Simulation summary

Q: What does r2SCAN give for the Ce$_3$Bi$_2$S (11$\bar{2}$1) surface in P$\bar{3}$m1?
A: The work function is 3.13 eV.

Task: estimate the evGW0 result for MgPdF$_6$ in R$\bar{3}$.
Answer: calculated band gap 6.48 eV

Q: What does r²SCAN+rVV10 give for NbNiOs in P6$_3$/mmc?
A: The volume is 13.8 Å³ per atom.

Task: estimate the r2SCAN result for Mn5Al in Cmmm (no spin).
Answer: volume 10.9 Å³ per atom

Task: estimate the HSE06+D3 result for AgCd$_2$GaS$_4$ in Pmn2$_1$.
Answer: net moment 0.00 μB per atom

Task: estimate the r2SCAN result for Tl$_4$Au$_6$Se$_5$ in P31m.
Answer: density 9.08 g/cm³, energy above competing phases 52 meV/atom and cohesive energy 3.02 eV/atom

Task: estimate the r²SCANh result for Hg$_2$SnSiP$_4$ in I$\bar{4}$.
Answer: energy of formation -0.08 eV per atom

Q: What does the study of doping limits (r²SCAN, against HSE06's band edges) give for CuIn2PS2 in I-4m2?
A: The n-type doping limit below the conduction-band bottom is -0.41 eV, the p-type doping limit above the valence-band top is 0.44 eV and the lower doping limit is -0.41 eV.

Q: What does r2SCAN give for the Nb$_3$Be$_3$Ga$_2$ (010) surface in Cmcm (remark: on (010), next to Be and Nb)?
A: The energy of H2O's fragments side by side in r2SCAN is -2.92 eV.

Task: estimate the r2SCAN result for the Zr$_2$TiC$_2$ (010) surface in C2/m.
Answer: adsorption energy of F by r2SCAN -2.853 eV

Task: estimate the r²SCAN+rVV10 result for the (100) facet of CaSnN2 in Pna21.
Answer: surface energy 1.38 J/m²

Task: estimate the r2SCAN result for rhombohedral Sb in R-3m.
Answer: bulk modulus 34 GPa
Measurements on it find a bulk modulus of 38.3 GPa (measurement temperature between 1 and 300 K).